Calculated properties

Formula & Space group & Case & Functional & Remark & Result \\
\hline
tetragonal NbTi2Sb & P4/mmm, No. 123 & lattice parameters set to Hf2NbSb values & LDA & - & density of states within about 0.2 eV of the Fermi level 0.938 states/eV per atom; mean Fermi velocity 2.737 10⁵ m/s \\
Li3In & I4/mmm & - & r2SCAN+SOC & - & density of states within about 0.2 eV of the Fermi level 0.376 states/eV per atom; mean Fermi velocity 8.897 10⁵ m/s \\
orthorhombic Ru2Ir3Cr & Amm2, No. 38 & under uniaxial strain of -1.5% in the [010] direction & rSCAN & - & density of states within about 0.2 eV of the Fermi level 0.742 states/eV per atom \\
tetragonal Ni8W & I4/mmm, No. 139 & - & LDA & - & density of states within about 0.2 eV of the Fermi level 1.144 states/eV per atom \\
A15 RhNb3 & - & - & HSEsol & - & density of states within about 0.2 eV of the Fermi level 0.346 states/eV per atom \\
NbSnPtS6 & P3m1 & - & LAK & - & density of states within about 0.2 eV of the Fermi level 0.256 states/eV per atom \\
trigonal Fe2SrSe6 & P-31m, No. 162 & external pressure of 1 GPa & LDA & doubtful: the cells may differ in a second way, such as a distortion that only some of them made, so their differences needn't come from the stated change & density of states within about 0.2 eV of the Fermi level 0.782 states/eV per atom; spin polarisation near the Fermi level -18.04 %; largest spin moment on one atom 0.903 μB \\
SrMgPd2Hg & I-4m2 & - & r2SCAN+SOC & - & density of states within about 0.2 eV of the Fermi level 0.358 states/eV per atom \\
orthorhombic FeCr3 & Cmcm, No. 63 & biaxially strained by -0.8% in the (001) plane & MVS & doubtful: the cells may be in different spin or electronic states, so their differences needn't come from the stated change & density of states within about 0.2 eV of the Fermi level 0.857 states/eV per atom \\
hexagonal WC & - & - & GW (G0W0 from PBE) & - & density of states within about 0.2 eV of the Fermi level 0.118 states/eV per atom \\
cubic Ni2ZrSb & Fm-3m, No. 225 & - & r2SCAN & - & density of states within about 0.2 eV of the Fermi level 0.333 states/eV per atom; mean Fermi velocity 6.637 10⁵ m/s \\
tetragonal PtTiGe & P4/nmm, No. 129 & biaxially strained by +1.5% in the (001) plane & rMS-RPBEl & - & density of states within about 0.2 eV of the Fermi level 0.324 states/eV per atom; energy relative to the unstrained cell 4.643 meV/atom; mean in-plane stress, positive in tension 2.760 GPa \\
monoclinic W2NbSe6 & Cm, No. 8 & - & rVV10 & - & density of states within about 0.2 eV of the Fermi level 0.435 states/eV per atom \\
Pd3NiAu2 & P4/mmm & - & vdW-DF-cx & - & density of states within about 0.2 eV of the Fermi level 0.909 states/eV per atom; spin polarisation near the Fermi level -56.25 %; largest spin moment on one atom 0.870 μB \\
monoclinic Nb2Zr2Ge3 & C2/m, No. 12 & - & r2SCAN+SOC & - & density of states within about 0.2 eV of the Fermi level 0.406 states/eV per atom \\
cubic AlIr2Nb & Fm-3m, No. 225 & - & r2SCAN & - & density of states within about 0.2 eV of the Fermi level 1.347 states/eV per atom; mean Fermi velocity 2.395 10⁵ m/s \\